Pb4Mg3Se7 [C2/m], neutral H at an interstitial site, 42-atom cell by r2SCAN -> maximum change in position of a host atom 0.504 Å
MgMoO4 [Cmcm], neutral O interstitial, 36-atom cell by HSE06 -> maximum change in position of a host atom 0.772 Å
Sr2RhPt3Si4 [P-4m2], neutral Pt interstitial, 30-atom cell by r2SCAN (remark: doubtful: the result may have an error that comes from the set-up or the analysis) -> maximum change in position of a host atom 1.897 Å
Ga6NPAs4 [Cm], neutral Ga vacancy (site 4 of 6), 36-atom cell by r2SCAN -> maximum change in position of a host atom 0.887 Å